Calculated properties

compound & system & method & remark & result \\
\hline
regular O atom near the interface of SiO2 on Si0.75Ge0.25(001) strained to Si & 0.5 Å into the amorphous SiO2 from interface 2, total charge +1, reaction: H in a bond of the channel → H on the interface's O & r2SCAN meta-GGA & one path at one site in one model; an end point may not be fully relaxed; not checked against measurements & E_a,rev 1.02 eV \\
clean wurtzite ZnO(10-10) surface & reaction ZrCp(NMe2)3 → Zr(C5H5)(NMe2)2* + NMe2* (dissociative adsorption), 1.34 nm² simulation cell & HSE06-D3(BJ)//r2SCAN+rVV10 & r2SCAN+rVV10 missed its lab check on barriers; a higher saddle may lie on the way; a lower path may exist; crowded by its periodic images; the saddle covers only a later part of the step; the saddle covers only part of the step & E_a,rev 0.98 eV \\
β-phase Si3N4 (0001) surface functionalized with NH2 at 6.0 groups/nm² and NH at 6.0 groups/nm² & etch step (*N)2(*NH)Ti(NH2) + HF(g) → (*N)2(*NH)TiF + NH3(g) (HF replacing NH2; Ti in place of the reacting Si atom), lateral cell size: 1.50 nm² & HSE06-D3(BJ)//r2SCAN+rVV10 with a CCSD(T) cluster correction & r2SCAN+rVV10 missed its lab check on barriers; a higher saddle may lie on the way; the saddle covers only a later part of the step; the saddle covers only part of the step & reverse barrier from the adsorbed products 0.21 eV \\
α-cristobalite SiO2(101) with 4.9 single silanols per nm² & reaction O-Hf(MeCp)2(OMe)* + O3 → O-Hf(MeCp)(OMe)(MeCpO3)* (oxidant's insertion; following O-H* + Hf(MeCp)2Me(OMe) → O-Hf(MeCp)2(OMe)* + CH4; the grafted Hf is bonded to one O of the surface), 1.63 nm² cell & rev-vdW-DF2//r2SCAN+rVV10 & not checked against measurements; one determinant describes ozone poorly & activation energy of the reverse step, largest rise from a minimum to a saddle 0.30 eV \\
Cl-covered Si(001)-2×1 & reaction PH3(g) + Cl* → PH2* + HCl(g) (exchange with a surface group; the two bonds swap partners) at a surface Si atom, 2.36 nm² cell & ωB97M-V//r2SCAN+rVV10 & not checked against measurements & activation energy of the reverse step, largest rise from a minimum to a saddle 0.27 eV \\
a Si dangling bond (backed by two Si and one Ge) near the interface of SiO2 on Si0.5Ge0.5(001) strained to Si & 0.8 Å into the Si0.5Ge0.5 from interface 2, total charge 0, reaction: Si• + NH3 → Si-NH2 + H & RPBE & one path at one site in one model; the bonds that change differ from those named; the released atom ends up bonded, not free; not checked against measurements & E_a,rev 0.73 eV \\
otherwise clean GaAs(001)-β2(2×4) & reaction C2H5* → H* + C2H4(g) (β-hydride elimination; the group's β H atom goes to a surface Ga atom that is bonded to its site) at the two atoms of one dimer (As-C2H5 and bare As), the dimer is a top one, 2.55 nm² cell & rev-vdW-DF2//r2SCAN+rVV10 & not checked against measurements; the saddle covers only part of the step & activation energy of the reverse step, largest rise from a minimum to a saddle 0.42 eV \\
GaN(0001) with Cl at three quarters of a monolayer relative to the top Ga layer & etch step *GaCl + HF(g) → *GaCl-F + H (on 1 N) (HF splitting its H-F bond), one Ga at the site coordinated before the step to N at 1.94, 1.95 and 1.97 Å and Cl at 2.17 Å, 1.05 nm² simulation cell & HSE06-D3(BJ)//r2SCAN+rVV10 & not checked against measurements; a barrierless path may exist; a higher saddle may lie on the way; the polar slab has an unscreened field; the saddle covers only a later part of the step; the saddle covers only part of the step & reverse reaction barrier 0.56 eV \\